According to GGA-PBEsol, Hf₃N₂O₃ (space group Cmcm, No. 63) (-2.25% uniaxial strain along [100], other dimensions held) has a calculated minimum direct band gap of 3.411 eV.

According to PBE+SOC, a 2D slab of MoSTe (-1% biaxial strain in its plane) has a calculated minimum direct band gap of 1.400 eV.